Calculated properties

compound, case, theory, remark, result
a-SiO2 (4.1 OH/nm²), "reaction O-[C3H9Si]* + SiH(NMe2)3 → O-SiH(NMe2)2* + [C3H9Si]NMe2 (SiH(NMe2)3 = tris(dimethylamino)silane) at a full inhibitor layer of (dimethylamino)trimethylsilane (bound by SiMe3(NMe2) + H* → SiC3H9* + C2H7N; 2.8 per nm²), 1.45 nm² supercell, gas pressure 10 Pa", transition-state theory on HSE06-D3(BJ)//r2SCAN+rVV10, not checked against measurements; one patch of a glass that a learned potential made; the slab has a lower form; with estimated vibrations, log10 of the rate constant of the reaction from the adsorbed state in s⁻¹ (250 °C) -17.8
a-Si3N4 slab terminated by NH2 (4.3 nm⁻²) and NH (4.3 nm⁻²), "reaction N-H* + MoCl5 → N-MoCl4* + HCl at a full inhibitor layer of octylphosphonic acid (bound by OctPO3H2 + NH2* → PC8H18O3* + NH3; 4.3 per nm²), less one molecule per cell,, 1.16 nm² supercell, gas pressure 10 Pa", transition-state theory on HSE06-D3(BJ)//r2SCAN+rVV10, "not checked against measurements; a higher saddle may lie on the way; from a constrained structure, not a true saddle; its edge-sharing tetrahedra may be unusually reactive; one patch of a glass that a learned potential made; the reference layer relaxed to a lower form; the slab has a lower form; with estimated vibrations", log10 of the rate constant of the reaction from the adsorbed state in s⁻¹ (400 °C) -14.9
a-Al2O3 (7.2 OH/nm²), "reaction O-H* + Ru(cymene)(chd) → O-Ru(chd)(cymene·H)* (Ru(cymene)(chd) = (1,3-cyclohexadiene)(p-cymene)ruthenium), 1.11 nm² supercell, gas pressure 10 Pa", transition-state theory on rev-vdW-DF2//r2SCAN+rVV10, "this method missed its lab check on sticking probabilities; a lower path may exist; an approximate top, which may be no true saddle; crowded by its periodic images; includes a surface proton's move; one patch of a glass that a learned potential made; the slab has a lower form", log10 of the rate constant of the reaction from the adsorbed state in s⁻¹ (250 °C) -6.7